Computed values

- diffusion of the O self-interstitial along the (110) twin boundary in monoclinic ZrO2, with charge 0: DD-PBE0 (remark: the same calculation in r2SCAN missed its lab check) point-defect segregation energy from bulk ZrO$_2$ (negative if exothermic) -0.41 eV